DFT results

ZrTaNb (P3m1) (-1.2% biaxial strain in the (0001) plane) was studied in SevenNet-0 (machine-learned potential), where its E_strain equals 2.175 meV/atom and its average in-plane stress (σ_xx + σ_yy)/2 (tensile > 0) equals -1.662 GPa.
Within MS0, TiRuRhAl (F-43m) ((110) plane strained biaxially by +1.2%) is found to have an E_strain of 5.143 meV/atom and an average in-plane stress (σ_xx + σ_yy)/2 (tensile > 0) of 5.229 GPa.